Computed values

Crystal	Space group	Case	Functional	Remark	Result
NaCrTiS4	Cm	at 5 GPa	DFT-r2SCAN	without LO-TO splitting	highest Γ-point phonon frequency 414 cm^-1
ReTe2	P-6m2	-	DFT (LDA)	doubtful: it includes the strain energy of another functional's geometry	ΔE_f 0.36 eV atom⁻¹
Pd2CuAgSn8	I4/mmm	-	OFR2	-	density of states N(E) averaged over approximately E_F ± 0.4 eV 0.419 states/eV per atom
Ta2NbB6	P6/mmm, hexagonal	-	rev-vdW-DF2	doubtful: it includes the strain energy of another functional's geometry	ΔE_f -0.70 eV atom⁻¹